Simulation summary

Si(100)-(2×1), with one I on each dimer atom, etch step (*Si)2(*SiI)SiI + I2(g) → (*Si)2SiI2 + *SiI2 (I2 breaking the Si-Si dimer bond), 1.18 nm² cell by r2SCAN+rVV10 (remark: not checked against measurements; includes the strain of a crowded layer) => pre-reaction adsorption energy, negative for a bound state -0.37 eV
OH-covered amorphous SiO2 (4.1 nm⁻²), etch step (*O)2SiF(OH) + HF(g) → (*O)2SiF2 + H2O(g) (HF replacing OH), 1.45 nm² cell, Si site starting with one 1.59 Å bond to F and 1.59, 1.61 and 1.63 Å bonds to O by rev-vdW-DF2//r2SCAN+rVV10 (remark: not checked against measurements; one patch of a glass that a learned potential made; one site of one small amorphous model; the reference surface relaxed to a lower form; the surface is metastable, as it has a lower form) => pre-reaction adsorption energy, negative for a bound state -0.46 eV, reaction energy at infinite separation of both reactants and products -0.20 eV, final-state energy before desorption, relative to the separated reactants -0.46 eV, product desorption energy 0.26 eV
otherwise H-passivated Si(001)-2×1 surface, reaction SbH3(g) → SbH2* + H* (dissociative adsorption; SbH2 goes to the Ge atom and H to the Si atom) at the two atoms of one dimer (bare Si and bare Ge), 2.36 nm² simulation cell by ωB97M-V//r2SCAN+rVV10 with a CCSD(T) cluster correction (remark: not checked against measurements) => adsorption energy prior to reaction, negative for binding -0.85 eV, ΔE_rxn from the separated reactants to the product -2.65 eV